Simulation summary

## monticellite (CaMgSiO4) (Pnma)
DFT-r2SCAN results
second-order elastic constant C44: 63.9 GPa
second-order elastic constant C55: 63.5 GPa
second-order elastic constant C66: 52.1 GPa

## Pt2IrRh5 (I4/mmm)
DFT-r2SCAN results
second-order elastic constant C11: 451 GPa
second-order elastic constant C12: 216 GPa
second-order elastic constant C13: 209 GPa
second-order elastic constant C33: 436 GPa
second-order elastic constant C44: 164 GPa
second-order elastic constant C66: 190 GPa

## gamma-potassium carbonate
DFT-r2SCAN results
second-order elastic constant C11: 77.6 GPa
second-order elastic constant C12: 26.1 GPa
second-order elastic constant C13: 22.9 GPa
second-order elastic constant C22: 56.3 GPa
second-order elastic constant C23: 27.1 GPa
second-order elastic constant C33: 28.7 GPa

## GaNi4Ge3 (Cm)
DFT-r2SCAN results
second-order elastic constant C46: -9.0 GPa

## AlNi4Mn (C2/m)
DFT-r2SCAN results
second-order elastic constant C46: -4.8 GPa

## BaV2O10P2 (P21/c)
r2SCAN+U results
second-order elastic constant C44: 46.5 GPa
second-order elastic constant C55: 35.3 GPa
second-order elastic constant C66: 24.7 GPa
second-order elastic constant C15: -5.1 GPa
second-order elastic constant C25: 3.4 GPa
second-order elastic constant C35: -4.8 GPa

## MnSb4SeS6 (C2/m)
r2SCAN+rVV10 results
second-order elastic constant C46: -2.2 GPa

## C10H6Cd2O10 (C2/c)
r2SCAN+rVV10 results
second-order elastic constant C11: 126 GPa
second-order elastic constant C12: 35.7 GPa
second-order elastic constant C13: 21.0 GPa
second-order elastic constant C22: 76.9 GPa
second-order elastic constant C23: 16.9 GPa
second-order elastic constant C33: 47.1 GPa

## Ga2Ti3 (P4/mbm)
DFT-r2SCAN results
second-order elastic constant C11: 227 GPa
second-order elastic constant C12: 59.1 GPa
second-order elastic constant C13: 99.5 GPa
second-order elastic constant C33: 142 GPa
second-order elastic constant C44: 107 GPa
second-order elastic constant C66: 90.5 GPa

## Hf2Y2O5Se2 (I4/mmm)
DFT-r2SCAN results
second-order elastic constant C11: 238 GPa
second-order elastic constant C12: 65.8 GPa
second-order elastic constant C13: 85.9 GPa
second-order elastic constant C33: 166 GPa
second-order elastic constant C44: 39.6 GPa
second-order elastic constant C66: 89.0 GPa

## WTi3 (Cmcm)
DFT-r2SCAN results
second-order elastic constant C11: 171 GPa
second-order elastic constant C12: 141 GPa
second-order elastic constant C13: 112 GPa
second-order elastic constant C22: 177 GPa
second-order elastic constant C23: 121 GPa
second-order elastic constant C33: 226 GPa

## Ca2LaZn4Si4 (Immm)
DFT-r2SCAN results
second-order elastic constant C11: 160 GPa
second-order elastic constant C12: 37.8 GPa
second-order elastic constant C13: 43.5 GPa
second-order elastic constant C22: 116 GPa
second-order elastic constant C23: 38.0 GPa
second-order elastic constant C33: 161 GPa